{"compound": "Nb", "system": "hafnium on a lattice site", "method": "DFT-r2SCAN", "remark": "the same calculation in PBEsol missed its lab check", "principal value of the isotropic elastic dipole tensor, P (positive = expansive) [eV]": 4.1}